{"compound": "Ru4Mn", "space_group": "R-3m", "system": "at 4.5 GPa", "method": "PBE", "atomic volume [Å³/atom]": 13.2}
{"compound": "GeSi3", "space_group": "P-4m2", "system": "-1.5% biaxial strain in the (100) plane", "method": "Tersoff (force field)", "atomic volume [Å³/atom]": 20.2}
{"compound": "ordered Hg₀.₅Zn₀.₅Se", "space_group": "P6₃mc", "method": "Stillinger-Weber (force field)", "atomic volume [Å³/atom]": 25.3}
{"compound": "HfWCSi", "space_group": "R3m", "method": "r²SCAN", "atomic volume [Å³/atom]": 14.2}